r²SCAN+rVV10 predicts that HfZrCN [No. 6] (2 + 2 superlattice) (remark: doubtful: the k-mesh, or the interpolation on it, may be too coarse) has a density of states within about 0.4 eV of the Fermi level of 0.251 states/eV per atom.
LDA gives AgAu [P4/mmm] (1 + 1 superlattice) a resistivity times mean free path, ρλ (along c) of 9.887 10⁻¹⁶ Ω m².
vdW-DF gives CdMgZn₂Se₂S₂ [No. 111] (2 + 2 superlattice) a mean electron effective mass of 0.15 electron masses.
PBE+D3(BJ) gives an isolated sheet of BiSbSeTe₂ (two layers, parallel, Te over Te) (remark: doubtful) an electron affinity of 4.3 eV.
LAK gives BaCaZr₂O₆ [No. 38] (remark: doubtful: it includes the strain energy of another functional's geometry) a formation energy of -3.6 eV per atom.
PET-MAD-S 1.6 (machine-learned potential) gives Li2TaNbN2Cl2 [P-6m2] (1 + 1 superlattice) a formation energy of -1.1 eV per atom.
PBEsol predicts that tausonite (strontium titanate) has a mean electron effective mass of 0.55 electron masses. In the lab, it shows an electron mass of 1.3 m_e (density-of-states, degenerate n-type, Schottky barrier tunnelling).
PBE predicts that Cd3ZnTe2Se2 [Pm] has a mean electron effective mass of 0.07 electron masses.
r2SCAN gives double perovskite barium manganese tungstate a net magnetic moment of 0.5 μB per atom.
BLYP gives LaYAl₂O₆ [No. 148] (2 + 2 superlattice) a mean electron effective mass of 3.04 electron masses.
PBE predicts that zinc-blende aluminum phosphide has a hole mass (harmonic mean over directions) of 0.354 m_e.
MACE-MPA-0 (machine-learned potential) gives SnPbSTe [No. 6] (3 + 3 superlattice) a volume of 32 Å³ per atom.
LDA predicts that Fe₂PtB₃ [No. 63] (remark: not the ground state) has a net magnetic moment of 0.2 μB per atom.
PET-OMAD-S (machine-learned potential) predicts that ScVAlAs [No. 31] has a formation energy of -0.5 eV per atom.
MACE-MPA-0 (machine-learned potential) predicts that LiAgTa₂O₆ [No. 148] (2 + 2 superlattice) has a formation energy of -2.5 eV per atom.
PBE predicts that titanium orthosilicate [No. 65] has a mean electron effective mass of 0.83 electron masses.